Crystal	Space group	System	Functional	Remark	Result
additional gold atom in the amorphous Al2O3 matrix	-	averaged over cells with only the lowest-energy site of each counted	r²SCAN	not checked against measurements; a learned potential made the glass	trap level E_t − E_v (+1/+3) 0.17 eV; trap level E_t − E_v (-1/+1) 2.25 eV
orthorhombic HfSi2	Cmcm, orthorhombic	free-standing (001) nanofilm (thickness 0.55 nm), 3-monolayer film, J ∥ [1-10], 300 K	r²SCAN	not checked against measurements	ballistic conductance per unit width for a Fermi level shift of -0.2 eV 3.79 G₀/nm; ballistic conductance per unit width for a Fermi level shift of -0.1 eV 3.73 G₀/nm; ballistic conductance per unit width for a Fermi level shift of +0.1 eV 4.24 G₀/nm; ballistic conductance per unit width for a Fermi level shift of +0.2 eV 3.82 G₀/nm
free-standing SnO2 in the rutile structure (P42/mnm, (101) slab, thickness = 2 cation layers)	-	unpassivated	r2SCAN on r2SCAN+rVV10 geometries	not checked against measurements	E_surf (mean of both faces) 1.6 J m-2; total energy minus that of the bulk rutile (P42/mnm) phase 1368.1 meV per cation; vacuum-level difference ΔE_vac between the two sides (absolute value) 0.00 eV
4H-polytype SiC(000-1) with a single H on each top C atom, after it has adsorbed 6.1 HF per nm²	-	reaction HF(g) → HF(surface, split or whole), surface area of 0.98 nm² per cell	rev-vdW-DF2//r2SCAN+rVV10	r2SCAN+rVV10 missed its lab check on metals; a rebuilt layer, which a real surface needn't reach; on the hexagonally stacked one of this polytype's two terraces	average reaction energy from zero to this coverage -1.14 eV; mean energy of reaction for raising the coverage from 4.1 per nm² to this value -1.25 eV
reaction of Ru(OH)F4 with H2O to form Ru(OH)2F3 and HF in the gas phase	-	-	ωB97X-D3(BJ)	-	length of the reacting Ru–F bond in the first reactant 1.84 Å; MBO of the reacting Ru–F bond in reactant 1 0.88; Hirshfeld charge of Ru in the first reactant 0.99 e; reacting H-O bond distance in reactant 2 0.96 Å; Mayer bond index for the H-O bond that reacts in the second reactant 1.00
orthorhombic (Pca2_1) Hf0.5Zr0.5O2(001) ferroelectric capacitor with Mo(110) electrodes at zero bias	-	8 cation planes thick, ordered alloy, bcc Mo strained to fit the film, single domain, polarization counted from cubic fluorite, with Sn in place of all the outermost cations at its top interface	r2SCAN+rVV10	not checked against measurements; an interface reacted; such voltages were far off in lab checks, mostly with the wrong sign	built-in potential at zero displacement field (top minus bottom electron barrier) 0.53 V
Ia-3 In2O3 containing 1.9×10²¹ I atoms/cm³ in place of 4.17% of the O atoms	-	neutral dopants arranged periodically, fixed undoped r2SCAN cell, without spin-orbit interaction	LAK on r2SCAN geometries	not checked against measurements	doping-induced shift of the lowest sublevel of the split valence band edge -0.187 eV; spectral weight of the lowest sublevel of the split valence band edge 14 %; shift of the second-lowest VBM sublevel (doped − undoped) -0.097 eV; spectral weight carried by the second-lowest component of the split valence band maximum 9 %; ΔE_VB of the third-lowest split valence band edge level on doping -0.029 eV; SW of the third-lowest valence-band-edge sublevel 49 %
In-Ga-Zn oxide (amorphous, 1:4:1 metal atomic ratio)	-	O atom (bonded to 1 In and 3 Ga; 3.20 Å from the defect) at an O vacancy (charge +2; the missing O was bonded to 3 Ga; nearest metals Ga at 1.6 Å, Ga at 2.3 Å, Ga at 3.0 Å, Ga at 3.2 Å and Ga at 3.3 Å)	HSE06 on r2SCAN geometries	such values missed their lab check; a learned potential made the glass; includes a lasting rearrangement of the glass	¹⁷O C_Q -3.65 MHz
α-cristobalite SiO2(101) with 4.9 single silanols per nm²	-	surface O atom (bonded to Si, and to Co of the adsorbate; 0.3 Å below the adsorbate-free surface's top heavy atom) beside the adsorbed product of the step O-Co(C5H5)* + H2O2 → O-Co(OOH)* + CpH (earlier: CoCp2 binds at O-H and loses Cp as CpH), coverage 0.61 per nm²	HSE06 ΔSCF on r2SCAN+rVV10 geometries	its lab check passed, but had no case like this; the product may have lower forms	O 1s binding energy (referenced to the vacuum level of the adsorbate-free surface, calibrated to one measured line) 536.20 eV; XPS chemical shift of O 1s from the substrate component -1.75 eV
Co_Al at the Σ3 (112)[1-10] STGB in L1₂ Al3Sc	-	1.22 solute atoms/nm²	r2SCAN + Landauer transport	this method missed its lab check on pure metals' clean boundaries; what a magnetic solute adds depends strongly on the functional; the functionals differ on the solute's moment; may not be converged	ΔRA relative to the clean boundary 0.28 fΩ m²; specific resistance (resistance × area) 2.05 fΩ m²; average electron reflection coefficient 53.6 %; specific Landauer conductance (per unit area) 0.2610 ×10¹⁵ S/m²
breaking of the Si-O bond in a cluster model of SiO2, SiF3-OSiH3, on reaction with OH⁻ in the aqueous phase	-	4 extra explicit H2O, [etchant] = 1 M, associative pathway	DLPNO-CCSD(T)/CBS//B3LYP-D4 plus ωB97M-V/SMD solvation	this method missed its lab check	Gibbs energy at 25 °C of the fifth transition state, in which the silicon–oxygen bond breaks, measured from the separate reactants -17.9 kJ mol⁻¹; ΔG of the product complex vs. separated reactants (25 °C) -63.6 kJ mol⁻¹
HfO2/SiO2/Si(110)	-	Hf atom (bonded to 6 O at 1.96 to 2.16 Å; 5.5 Å from the defect's centre; 1.4 Å into the amorphous HfO2 from the SiO2/HfO2 interface nearest the channel's lower face) at interstitial H (charge +1; 1.5 Å into the amorphous SiO2 from the Si/SiO2 interface at the channel's lower face) in a stack	PBEsol ΔSCF on HSE06 geometries	atoms' shifts narrowly missed their lab check; one small model of the interface; without the defect, a final state kept from drawing electrons into an empty level; a final state kept from drawing electrons into an empty level; the frozen core made Hf's shifts 21% too large in test molecules	ΔBE (Hf 4f, same atom, with defect minus without) 0.09 eV; initial-state contribution to the Hf 4f core-level shift relative to the same atom without the defect 0.10 eV; final-state component of the Hf 4f CLS vs. the same atom in the defect-free cell -0.01 eV
clean (0001) surface of hexagonal La2O3	-	intact adsorbed MoF6, adsorbate coverage of 0.83 per nm²	r2SCAN on r2SCAN+rVV10 geometries	partly dissociated, with a bond stretched by over 18%; at best metastable, as a reacted form is lower; a bond of the surface opens	vacuum level (VL) shift due to the adsorbate, referenced to the adsorbate-free surface 1.29 eV
a single Zn adatom on bare InP(110)	-	-	PBEsol	the same calculation in r2SCAN+rVV10 missed its lab check on barriers; the adatom is metastable, as it's lower once it enters or rearranges the surface	hopping barrier along the easiest diffusion direction 0.457 eV; hopping barrier in the direction with the second-lowest diffusion barrier 0.799 eV
amorphous InGaZnO4 surface with 6.9 OH groups per nm²	-	band of the umbrella of CH3 bonded to Sn (3 modes per cell) at the reacting site before the step O-SnMe3* + H2O → O-SnMe2(OH)* + CH4 (earlier: SnMe4 binds at O-H and loses Me as CH4), in-plane cell area of 1.2 nm²	PBEsol	such values missed their lab check in r2SCAN+rVV10; one small patch, and a learned potential made the glass	intensity-weighted band centre (harmonic) 1145 cm⁻¹
gas-phase reaction Si(CH3)3(NHSi(CH3)3) + SiCl(OSiH3)3 → SiCl(CH3)3 + Si(CH3)3(NHSi(OSiH3)3)	-	second reactant: a molecular model of a chloride; surface modeled: silica	transition-state theory with Eckart tunneling on PW6B95-D3(BJ)//ωB97X-D3(BJ)	not checked against measurements; part of the path wasn't followed, so the barrier may be higher	log10 of the high-pressure-limit rate constant (cm³ molecule⁻¹ s⁻¹) at 100 °C -28.3; log10 of the high-pressure-limit rate constant (cm³ molecule⁻¹ s⁻¹) at 200 °C -26.3; log10 of the high-pressure-limit rate constant (cm³ molecule⁻¹ s⁻¹) at 300 °C -24.9; log10 of the high-pressure-limit rate constant (cm³ molecule⁻¹ s⁻¹) at 400 °C -23.9
Hf(NH2)F4 adsorbed on the Hf/N termination of HfN(100)	-	-	rev-vdW-DF2	-	shortest interfacial Hf–N bond, adsorbate Hf to surface N 2.25 Å; shortest bond between an Hf atom of the adsorbate and an Hf atom of the surface 3.33 Å; shortest interfacial F–Hf bond, adsorbate F to surface Hf 2.18 Å; shortest interfacial N–Hf bond, adsorbate N to surface Hf 2.30 Å; d_max(Hf-F) within the adsorbate 2.10 Å; Hf–N bond length in the adsorbate 2.18 Å
diamond cubic Si	Fd-3m, cubic	(Au_Si–Fe_i) defect complex, charge-state-specific ground-state geometry	DD-r2SCAN	the spin is unsure	trap level E_t − E_v (-1/0) 0.79 eV; pressure coefficient of ε(0/-1) − E_V 3 meV/GPa; pressure coefficient of E_C − ε(0/-1) -20 meV/GPa
In-Ga-Zn oxide (amorphous, 1:2:1 metal atomic ratio)	-	Zn atom (bonded to 4 O at 1.95 to 2.07 Å), pristine, quenched model 5	HSE06 on r2SCAN geometries	such values missed their lab check; a learned potential made the glass	QCC C_Q for Zn-67 -21.6 MHz
the gas-phase ligand exchange TaH2(CH3)Cl2 + SiH4 → TaH3Cl2 + SiH3CH3	-	-	r2SCAN-D4//ωB97X-D3(BJ)	not checked against measurements	ΔH_rxn at 298 K 7.3 kJ mol⁻¹
In-Ga-O in the amorphous phase (In:Ga at. ratio 1:5)	-	Ga atom (bonded to 4 O; 2.77 Å from the defect) at interstitial H (charge +1; as a hydroxyl; nearest metals Ga at 2.3 Å, In at 2.4 Å, Ga at 2.5 Å, In at 2.7 Å and Ga at 2.8 Å)	HSE06 on r2SCAN geometries	such values missed their lab check; a learned potential made the glass	⁷¹Ga QCC (C_Q) 22.2 MHz
SnSe2(1L)/Al2Se3(1L) stack (polar Al2Se3, α-In2Se3 prototype)	-	cells: 1×1 on 1×1, polar layer: strained to match, dipole toward SnSe2, fourfold side at the interface	optB86b-vdW	not checked against measurements; rough, as the gap is nearly or fully closed; sensitive to the choice of valence shells	interlayer binding energy 19.94 meV/Å^2; interlayer distance between facing atomic planes 3.130 Å
reaction AlH3(N(CH3)3)* → AlH3* + N(CH3)3* on Al-terminated RuAl(100) precovered with 3.1 (Cp) per nm²	-	in-plane cell area 1.61 nm²	harmonic transition-state theory on RPBE//rev-vdW-DF2	no saddle, and the path may rise further; may be too fast, as any rise to the separated fragments isn't counted	decadic logarithm of the reactive sticking coefficient at 300 °C in the absence of blocking by the layer -8.9
reaction Rh(CH2CHCHCH2)(Cp)* → Rh(CH2CHCHCH2)* + (Cp)* on Rh(111) precovered with 5.7 NH per nm²	-	in-plane cell area 1.57 nm²	harmonic transition-state theory on rev-vdW-DF2	this method missed its lab check on clean surfaces' barriers; an adsorbate's ring lies on the surface, and has nearly left its metal; an adsorbed state may be short-lived; may be too fast, as any rise to the separated fragments isn't counted	log₁₀ of the forward rate constant k_f (s⁻¹) at 200 °C 12.1; log₁₀ of the forward rate constant k_f (s⁻¹) at 300 °C 12.3; log₁₀ of the forward rate constant k_f (s⁻¹) at 400 °C 12.4